Calculated properties

Compound, Space group, Case, Method, Result
FeAl6, Cmcm, -, revPBE, density of states within about 0.4 eV of the Fermi energy 0.330 states/eV per atom
Co9S8, Fm-3m, (001) in-plane biaxial strain of -1%, GGA-PBEsol, density of states within about 0.4 eV of the Fermi energy 0.387 states/eV per atom; strain energy per atom 2.606 meV per atom; mean in-plane stress σ∥ (positive = tensile) -3.076 GPa